PET-OMAD-S (machine-learned potential) predicts that HfMoNb (P3m1) has a cell volume per atom of 18 Å^3/atom.